Calculated properties

amorphous-phase Ga2O3, O atom (bonded to 3 Ga at 1.84 to 1.90 Å) (the lower in coupling of 2 such), defect-free, quenched sample 6 | r2SCAN with semicore states (remark: such values missed their lab check; a learned potential made the glass) | ¹⁷O NMR quadrupolar coupling parameter C_Q: 4.68 MHz
amorphous In-Zn oxide (In:Zn = 5:1), metal with a share of the trapped electrons at an O vacancy (charge 0) | r2SCAN ΔSCF (remark: not checked against measurements; a learned potential made the glass; most sites may ionize in a larger cell; some sites aren't minima in HSE06; some sites include a lasting rearrangement of the glass) | In 3d core-level shift (CLS) averaged over 33 In sites and referenced to the mean In binding energy in the defect-free film: -0.22 eV | lowest In 3d chemical shift from the mean indium binding energy in the defect-free film (33 sites where the atom is indium): -0.69 eV | shift in In 3d core-electron binding energy (ΔCEBE) from the In average of the film without defects, maximum of 33 indium sites: 0.39 eV | 1-sigma scatter of the In 3d core-electron binding energy shift (ΔCEBE) across 33 sites where the atom concerned is indium: 0.29 eV | In 3d ⟨ΔE_b⟩ over the 9 sites with bonds to 3 O (zero at the mean In binding energy of the film without defects): -0.19 eV | In 3d ⟨ΔE_b⟩ over the 17 sites with bonds to 4 O (zero at the mean In binding energy of the film without defects): -0.20 eV